First-principles data

RbNp(AsO4)2 in R-3 by r2SCAN+U -> magnetisation 0.11 T
ordered YSb0.5P0.5 in R-3m by r2SCAN+rVV10 -> interband ε2 (3 eV) 9.8, interband ε2 (5 eV) 8.7
Hf2ZrNbN in P4/mmm by DFT-r2SCAN -> colour CIELAB (L*) 78, colour CIELAB (a*) 2, colour CIELAB (b*) 5, colour CIELAB (C*) 5
Mg5PdPt4 in P4/mmm by DFT-r2SCAN -> shear modulus 62.7 GPa, Young's modulus 162 GPa, Poisson ratio 0.29, density 10.8 g/cm³, hydrostatic bulk modulus 130 GPa, universal anisotropy index 0.85
SrBiO2Br in Cmcm by r2SCAN shifted to the HSE06 gap -> refractive index at 589 nm (along a) 2.10, refractive index at 589 nm (along b) 2.02, refractive index at 589 nm (along c) 2.14
Gd2Cu(SO4)2(TeO3)2 in P-1 by DFT-r2SCAN -> elastic constant (C24) -0.8 GPa, elastic constant (C25) -6.0 GPa, elastic constant (C26) -0.9 GPa, elastic constant (C34) 0.4 GPa, elastic constant (C35) -4.6 GPa, elastic constant (C36) 12.6 GPa
SrZn2Sb2 in Pnma by r2SCAN+rVV10 -> formation energy -0.6 eV/atom
KSrInTe3 in Cmcm by r2SCAN+rVV10 -> nearest neighbours (In–Te) 2.75 Å, nearest neighbours (Sr–Te) 3.32 Å, nearest neighbours (K–Te) 3.58 Å
BiPt2Te2 in P6_3/mmc by r2SCAN+rVV10 -> interband ε2 (3 eV) 12, interband ε2 (5 eV) 6.7
LaYbAl3O7 in P2_1 by DFT-r2SCAN -> states at the Fermi level per eV per atom of its element (La 5d) 0.006, states at the Fermi level per eV per atom of its element (La 4f) 0.003, states at the Fermi level per eV per atom of its element (Yb 5d) 0.004, states at the Fermi level per eV per atom of its element (Yb 4f) 1.89, states at the Fermi level per eV per atom of its element (Al 3p) 0.001, states at the Fermi level per eV per atom of its element (O 2p) 0.001
ordered Hf0.5Ti0.5Au3 in Pmm2 by DFT-r2SCAN (remark: metallic, and in good metals electrons carry most of the heat) -> bulk over shear modulus 3.13, longitudinal sound speed 3.74 km/s, transverse sound speed 1.77 km/s, mean sound speed 1.99 km/s, Debye temperature 229 K, minimum lattice thermal conductivity 0.60 W/(m K)
InMoO4 in P2_1/c by r2SCAN+U -> site moments (Mo) 0.53 μB